## CaPdSi in P2₁3
r²SCAN results
real permittivity ε′ at 633 nm: -1.0
imaginary dielectric function ε2(633 nm): 18